Simulation summary

HF-aided aqueous reaction of water with the SiO2 model cluster Si(OH)3-OSiH3 that breaks the Si–O bond, associative pathway, 3 additional explicit waters, etchant concentration 1 mol/L; ωB97M-V/C-PCM//B3LYP-D4 (remark: this method missed its lab check; the change with temperature is unreliable); log₁₀(k_TST/s⁻¹) per bond (80 °C, [etchant] = 1 M) -3.3
Si–Sn oxidation reaction between HO2⁻ and the Si(OH)3–SnH3 molecular cluster model of SiGeSn in aqueous solution, reactants plus 3 explicit H2O, etchant conc. 1 M, multistep oxidative route; ωB97M-V/C-PCM//B3LYP-D4 (remark: this method missed its lab check); free energy of activation ΔG_act (25 °C, max. rise from reactants or any prior minimum) 36.5 kJ mol⁻¹; log₁₀(k_TST/s⁻¹) per bond (25 °C, [etchant] = 1 M) 6.4
Mo adatom at a close-packed step on Mo(110) with Sb at alternate step-edge sites; DFT (PBEsol) (remark: the same calculation in r2SCAN+rVV10 missed its lab check on metal adatoms; the adatom is metastable, as it's lower once it enters or rearranges the surface; the added element's arrangement is assumed); adsorption energy of the adatom attached to the step from the lower terrace, free-atom reference (negative = bound) -6.202 eV
the gas-phase dissociation WF2Cl → WFCl + F; PBE0-D3(BJ)//ωB97X-D3(BJ) (remark: not checked against measurements; a ground state's spin is unsure); BDE(0 K) 5.67 eV
monoclinic P21/c Hf0.5Zr0.5O2 with 9.38% cation-site Sr doping and 4.69% of O sites vacant for charge compensation, zero pressure, one Zr15Hf14Sr3O61 SQS; r2SCAN+rVV10 (remark: not checked against measurements); energy referenced to the polar Pca21 structure -16.4 meV per formula unit
α-Al2O3 in R-3c, F on O's site next to a vacancy of O, charge 0, spin 1/2, about C1 symmetry, nucleus: O with 4 Al at 1.85 to 2.01 Å, 3.06 Å from the atom with the most spin; hybrid DFT (HSE06); principal component of A(¹⁷O) with the smallest absolute value -33.1 MHz; ¹⁷O A-tensor eigenvalue of intermediate magnitude -33.2 MHz; ¹⁷O HFC principal value A_ii (greatest in magnitude) -48.7 MHz; core correction A_1c to the ¹⁷O Fermi-contact hyperfine coupling 3.60 MHz
short-circuited Pt/BaTiO3/Pt heterostructure (tetragonal P4mm film, all layers (001)-oriented), 17 cation layers, TiO2-terminated, -2% biaxial strain, fcc Pt strained to match the film, abrupt interfaces, single domain; LDA on r2SCAN+rVV10 geometries (remark: not checked against measurements; sensitive to the k-mesh; carriers spilled into the film in r2SCAN+rVV10, so barriers and fields reflect a pinned band edge, not the interface); E_z in the film (+z along the out-of-plane polarization) -1.9 MV/cm
clean (100) surface of TiN, inhibitor layer of hexamethyldisilazane (bound by SiMe3(NHSiMe3) → Si2C6H18N* + ½ H2), 1.78 nm² of surface per supercell; rev-vdW-DF2//r2SCAN+rVV10 (remark: r2SCAN+rVV10 missed its lab check on layers' densities and losses; its electronic state is in doubt); reaction energy per newly adsorbed molecule as the surface density rises from 0 to 0.6 molecules/nm² -0.62 eV; reaction energy per newly adsorbed molecule as the surface density rises from 0.6 to 1.1 molecules/nm² -0.84 eV; reaction energy per newly adsorbed molecule as the surface density rises from 1.1 to 1.7 molecules/nm² -0.98 eV; reaction energy per newly adsorbed molecule as the surface density rises from 1.7 to 2.2 molecules/nm² 1.80 eV
(Al + F)-doped rutile TiO2 (8-f.u. cell, 1 Ti replaced with Al, 1 O replaced with F), (110)-oriented film constrained to the RuO2 lattice, most stable arrangement tested, Cm phase, ideal rutile frame with a ≤ b, single-domain state at fixed strain and 0 K; r2SCAN+rVV10 with PBEsol's Born charges and ε∞ (remark: this method missed its lab check; seems to include a switch that may be irreversible; the cell is polar, so this may be a frozen ferroelectric's response; undoped rutile TiO2 comes out much too soft); large-signal ε_r (E ⊥ film plane, ±1 MV/cm) 151; induced out-of-plane polarisation at a field of 1 MV/cm, in the stiffer sense 9.49 μC/cm²; energy-storage density W at 1 MV/cm normal to the film in the stiffer sense 4.41 J/cm³
neutral C atom interacting with a neutral Al atom in vacuum, lowest electronic state found, positive when Al carries the partial positive charge; scalar-relativistic r2SCAN; dipole moment with the atoms 1.3 Å apart 2.17 D; dipole moment with the atoms 1.4 Å apart 2.43 D; dipole moment with the atoms 1.5 Å apart 2.65 D; dipole moment with the atoms 1.6 Å apart 0.69 D
neutral Hf atom interacting with a neutral Pt atom in vacuum, lowest state found, E_int/V_nn, with V_nn the nuclear repulsion energy; scalar-relativistic r2SCAN (remark: not checked against measurements; lacks spin-orbit coupling, which matters here); screening function at r = 1.1 Å 0.00231; screening function at r = 1.2 Å 0.00153; screening function at r = 1.3 Å 0.000996; screening function at r = 1.4 Å 0.000629; screening function at r = 1.5 Å 0.000371; screening function at r = 1.6 Å 0.000192
the gas-phase dissociation MoCp2(OH) → MoCp2 + OH; ωB97M-V//ωB97X-D3(BJ) (remark: not checked against measurements); BDE(0 K) 3.13 eV